First-principles data

NbWMo2 (100) (Immm, #71), 7.9-Å-thick slab; r²SCAN; E_vac − EF 3.99 eV
IrPdSi2 (010) (Pmc21, #26), 12.1-Å-thick slab; r²SCAN; mean nearest-neighbor separation 2.402 Å; film thickness (nucleus to nucleus) 11.06 Å; shortest nearest-neighbor distance 2.373 Å
W2V2S7Se (Cm), neutral W vacancy (next to 5 S and 1 Se), 24-atom cell; LDA; near-Fermi-level density of states (DOS, window half-width ≈ 0.4 eV) 0.548 states/eV per atom; spin polarization ratio near the Fermi energy -2.87 %; cell spin magnetic moment 1.386 μ_B; highest spin moment of any atom 0.329 μ_B
Pd4CuSn (C2/m, #12); HSE06; near-Fermi-level density of states (DOS, window half-width ≈ 0.4 eV) 0.298 states/eV per atom
HfPt4Se10 (P-3m1, #164), neutral point defect Pt_i, 45-atom simulation cell, with respect to the elemental phases; LDA (remark: doubtful: it includes the strain energy of another functional's geometry); defect formation energy 0.45 eV
HfW3C4 (C2/m, #12); r²SCAN; average volume per atom 10.9 A^3/atom
NiAl2 (I4/mmm); HSE06; near-Fermi-level density of states (DOS, window half-width ≈ 0.2 eV) 0.311 states/eV per atom
ZnWO4 (P2/c), Ru substituting for W, 1 in 4; r²SCAN; lattice constant a 4.665 Å; b-axis lattice constant 5.662 Å; lattice parameter c 4.950 Å; doped-site bond distance d_avg, averaged over the 6 nearest neighbours 1.926 Å; lattice volume change on a per-atom basis -0.562 %
Hf2IrPd (Cmcm); optB88-vdW (remark: doubtful: it includes the strain energy of another functional's geometry); formation energy from the elements -0.93 eV per atom
Hf2Pt2InSb (110) (I-42d, #122), 4.5-Å-thick slab; PBEsol; surface energy 1.73 J/m^2
Ca2B2SiO7 (100) (P-421m, #113), 7.1-Å-thick slab; HSE06; ionization energy 6.91 eV
Pb6S2TeSe3 (Cm, #8); PBEsol; transverse acoustic velocity vT in polycrystalline form 1.906 km s⁻¹; θD^el 207.2 K
PdGa3, (100) film, about 8 Å thick, with Cd for the outermost Ga; optB88-vdW; near-Fermi-level density of states (DOS, window half-width ≈ 0.2 eV) 0.380 states/eV per atom
CuNi2GeO6 (R3, #146), neutral point defect V_Ni (site 1 of 2), supercell of 40 atoms; r²SCAN (remark: doubtful); near-Fermi-level density of states (DOS, window half-width ≈ 0.4 eV) 0.297 states/eV per atom
Al2BP3, (100)-oriented film, film thickness ~7 Å, plane indexed on the ordered lattice, Sb replacing the outermost P atoms; PBEsol; ionization energy 4.91 eV
L12 TaCo3, point defect Cu_Ta, on 1 of 8 sublattice sites; r²SCAN; lattice constant a 3.610 Å; doped-site bond distance d_avg, averaged over the 12 nearest neighbours 2.486 Å; lattice volume change on a per-atom basis 0.840 %